First-principles data

When the gas-phase reaction Mo(O)HF2 → MoOF + HF is calculated with CCSD(T)//PBE0-D3(BJ) (remark: not checked against measurements), the reaction enthalpy at 298 K is 218.1 kJ/mol. When the gas-phase reaction Al(C2H5)Cl2 → Al(C2H5)Cl + Cl is calculated with ωB97M-V//PBE0-D3(BJ) (remark: not checked against measurements), the reaction enthalpy at 298 K is 503.1 kJ/mol. We ran PBE0-D3(BJ) on the gas-phase reaction TeBr2 + H2O → TeBr(OH) + HBr (remark: not checked against measurements) and found that its reaction enthalpy at 298 K is 75.4 kJ/mol and its ΔS of reaction at T = 298 K and p = 1 bar is 4 J/(mol K). We ran r2SCAN-D4//ωB97X-D3(BJ) on the gas-phase reaction SiCl(CH3)3 + SiH(OSiH3)3 → Si(CH3)3(Si(OSiH3)3) + HCl (second reactant: a molecular model of a hydride; surface modeled: silica) (remark: not checked against measurements) and found that its enthalpy of reaction at 298 K is 124.4 kJ/mol. We ran PBE0-D3(BJ)//ωB97X-D3(BJ) on the gas-phase ligand exchange MoO2I2 + AlH(CH3)2 → MoH(O)2I + Al(CH3)2I (remark: not checked against measurements) and found that its enthalpy of reaction at 298 K is -25.2 kJ/mol. When the gas-phase reaction SiCl3(CH2CH2CH3) + SiH3OSiOSiH3 → SiCl(OSiH3)2(SiCl2(CH2CH2CH3)) (second reactant: a molecular model of a twofold Si, which is a silylene; surface modeled: silica) is calculated with PW6B95-D3(BJ)//ωB97X-D3(BJ) (remark: not checked against measurements), the enthalpy of reaction at 298 K is -147.2 kJ/mol. We ran r2SCAN-D4//PBE0-D3(BJ) on the gas-phase reaction Bi(OEt)3 → Bi(OH)(OEt)2 + C2H4 (remark: not checked against measurements) and found that its reaction enthalpy at 298 K is 59.2 kJ/mol. We ran r2SCAN-D4//PBE0-D3(BJ) on the gas-phase reaction TeHCl → Te + HCl (remark: not checked against measurements; spin-orbit coupling is treated only roughly) and found that its reaction enthalpy at 298 K is 93.6 kJ/mol. When the gas-phase reaction Si(CH3)3(N(CH3)2) + Si(NH2)4 → Si(CH3)3(NHSi(NH2)3) + HN(CH3)2 (second reactant: a molecular model of an amino group; surface modeled: silicon nitride) is calculated with CCSD(T)//ωB97X-D3(BJ) (remark: not checked against measurements), the enthalpy of reaction at 298 K is -13.6 kJ/mol. When the gas-phase protolysis MoH2Cp2 + CH3OH → MoH2(CH3O)Cp + CpH is calculated with r2SCAN-D4//ωB97X-D3(BJ) (remark: the same calculation in ωB97M-V missed its lab check on transition metals' reaction enthalpies), the enthalpy of reaction at 298 K is 129.6 kJ/mol. We ran CCSD(T)//PBE0-D3(BJ) on the gas-phase reaction SbH2(OSiMe3) → SbH + SiMe3(OH) (remark: not checked against measurements) and found that its reaction enthalpy at 298 K is 99.8 kJ/mol. We ran PBE0-D3(BJ)//ωB97X-D3(BJ) on the gas-phase oxidative addition RhCp + NH3 → RhH(NH2)Cp (remark: the same calculation in ωB97M-V missed its lab check on transition metals' reaction enthalpies) and found that its enthalpy of reaction at 298 K is -117.4 kJ/mol. When the gas-phase conversion of SiCl4 to SiCl3NHC(CH3)3 via protonolysis by (CH3)3CNH2 with release of HCl is calculated with CCSD(T)//ωB97X-D3(BJ), the enthalpy of reaction at 298 K is 6.6 kJ/mol. When the vapor-phase ligand metathesis of MoF6 with SiH(CH3)3 giving MoHF5 and SiF(CH3)3 is calculated with PBE0-D3(BJ)//ωB97X-D3(BJ) (remark: not checked against measurements), the enthalpy of reaction at 298 K is -34.0 kJ/mol. We ran CCSD(T)//ωB97X-D3(BJ) on the vapor-phase ligand metathesis of Al(CH3)2Cl with AlH3 giving AlH(CH3)Cl and AlH2(CH3) (remark: not checked against measurements) and found that its enthalpy of reaction at 298 K is 4.2 kJ/mol. We ran CCSD(T)//PBE0-D3(BJ) on the gas-phase reaction MoO2Br2 + NH3 → MoO2Br(NH2) + HBr (remark: not checked against measurements) and found that its reaction enthalpy at 298 K is 49.3 kJ/mol. When the gas-phase reaction HfCl4 + Si(NH2)3 → HfCl3 + SiCl(NH2)3 (second reactant: a molecular model of a K centre, which is a threefold Si with an unpaired electron; surface modeled: silicon nitride) is calculated with ωB97M-V//ωB97X-D3(BJ) (remark: not checked against measurements; the pair has a much lower bound form, so the molecule may stay on the site instead; strong spin-orbit coupling is left out), the enthalpy of reaction at 298 K is -11.8 kJ/mol, the Gibbs free energy of the products relative to the reactants at 100 °C and 1 bar is -12.3 kJ/mol, the Gibbs free energy of the products relative to the reactants at 200 °C and 1 bar is -12.5 kJ/mol, the Gibbs free energy of the products relative to the reactants at 300 °C and 1 bar is -12.7 kJ/mol and the Gibbs free energy of the products relative to the reactants at 400 °C and 1 bar is -12.8 kJ/mol. We ran PW6B95-D3(BJ)//ωB97X-D3(BJ) on the vapor-phase ligand metathesis of SiH2I2 with Zn(C2H5)2 giving SiHI2CH2CH3 and ZnH(C2H5) (remark: not checked against measurements) and found that its enthalpy of reaction at 298 K is -42.0 kJ/mol. We ran ωB97M-V//PBE0-D3(BJ) on the gas-phase reaction ZrI3 → ZrI2 + I (remark: not checked against measurements; a ground state's spin is unsure) and found that its reaction enthalpy at 298 K is 344.5 kJ/mol. When the gas-phase reaction RuHF4 → RuF3 + HF is calculated with ωB97M-V//PBE0-D3(BJ) (remark: not checked against measurements), the reaction enthalpy at 298 K is -29.8 kJ/mol, the ΔG_rxn at 298 K and 1 bar is -77 kJ/mol, the ΔG_rxn at 500 K and 1 bar is -109 kJ/mol and the ΔG_rxn at 700 K and 1 bar is -140 kJ/mol. When the vapor-phase ligand metathesis of MoO2I2 with BH3 giving MoH(O)2I and BH2I is calculated with r2SCAN-D4//ωB97X-D3(BJ) (remark: not checked against measurements), the enthalpy of reaction at 298 K is 64.0 kJ/mol. When the gas-phase reaction Ta(N(CH3)2)5 → Ta(N(CH3)2)4 + N(CH3)2 is calculated with ωB97M(2)//PBE0-D3(BJ) (remark: not checked against measurements), the reaction enthalpy at 298 K is 298.1 kJ/mol. We ran PBE0-D3(BJ) on the gas-phase reaction SiMe3(OEt) + HF → SiMe2F(OEt) + CH4 and found that its reaction enthalpy at 298 K is -151.3 kJ/mol and its ΔS of reaction at T = 298 K and p = 1 bar is 2 J/(mol K). We ran rev-vdW-DF2//PBE0-D3(BJ) on the gas-phase reaction Al(CH3CH(CH2)CH3)2(CH3) → Al(CH3CH(CH2)CH3)(CH3CHCH2)(CH3) + CH3 (remark: not checked against measurements) and found that its reaction enthalpy at 298 K is 299.8 kJ/mol. We ran PBE0-D3(BJ) on the gas-phase reaction SiMe3(NHiPr) → SiHMe3 + HN=CMe2 (remark: not checked against measurements) and found that its reaction enthalpy at 298 K is 140.4 kJ/mol and its ΔS of reaction at T = 298 K and p = 1 bar is 164 J/(mol K). When the gas-phase reaction CH3N(CH3)CHCHN(CH3)CH3 → 2 CH3N(CH)CH3 is calculated with CCSD(T)//PBE0-D3(BJ) (remark: not checked against measurements), the reaction enthalpy at 298 K is 351.1 kJ/mol. When the gas-phase reaction MoCl4(PMe3)2 + SiH4 → MoHCl3(PMe3)2 + SiH3Cl is calculated with ωB97M-V//PBE0-D3(BJ) (remark: not checked against measurements), the reaction enthalpy at 298 K is 9.0 kJ/mol, the ΔG_rxn at 298 K and 1 bar is 6 kJ/mol, the ΔG_rxn at 500 K and 1 bar is 4 kJ/mol and the ΔG_rxn at 700 K and 1 bar is 1 kJ/mol. When the gas-phase reaction TeH(NMe2) → Te + HNMe2 is calculated with CCSD(T)//PBE0-D3(BJ) (remark: not checked against measurements; spin-orbit coupling is treated only roughly), the reaction enthalpy at 298 K is 55.0 kJ/mol. When the gas-phase protolysis Cu(Me-amd) + HCl → CuCl + HMe-amd (HMe-amd: N,N'-dimethylacetamidine, Me-amd: N,N'-dimethylacetamidinate) is calculated with r2SCAN-D4//ωB97X-D3(BJ) (remark: the same calculation in ωB97M-V missed its lab check on transition metals' reaction enthalpies), the enthalpy of reaction at 298 K is -68.0 kJ/mol. When MoO2I2 + SiH4 → MoH(O)(SiH3O)I2 (addition, gas phase) is calculated with PW6B95-D3(BJ)//ωB97X-D3(BJ) (remark: not checked against measurements), the enthalpy of reaction at 298 K is -61.4 kJ/mol. We ran PBE0-D3(BJ)//ωB97X-D3(BJ) on the formation of MoO(N(CH3)2)F3 and SiH3F from MoOF4 and SiH3N(CH3)2 by gas-phase ligand exchange (remark: not checked against measurements) and found that its enthalpy of reaction at 298 K is -74.1 kJ/mol. We ran ωB97M-V//ωB97X-D3(BJ) on the gas-phase reaction Si(CH3)2(N(CH3)2)2 + Si(OH)(CH3)(OSiH3)2 → Si(CH3)(OSiH3)2(OSi(CH3)2(N(CH3)2)) + HN(CH3)2 (second reactant: a molecular model of a silanol beside a methyl; surface modeled: a low-k organosilicate) (remark: not checked against measurements) and found that its enthalpy of reaction at 298 K is -82.4 kJ/mol, its Gibbs free energy of the products relative to the reactants at 100 °C and 1 bar is -64.6 kJ/mol, its Gibbs free energy of the products relative to the reactants at 200 °C and 1 bar is -60.6 kJ/mol, its Gibbs free energy of the products relative to the reactants at 300 °C and 1 bar is -56.6 kJ/mol and its Gibbs free energy of the products relative to the reactants at 400 °C and 1 bar is -52.7 kJ/mol.